| Compound | Symmetry | Method | Volume [Å³ per atom] |
|---|---|---|---|
| RbPtWO6 | Imma | r2SCAN meta-GGA | 14.7 |
| C9H9N3O6RbS2V | P-1 | r2SCAN+rVV10 | 11.6 |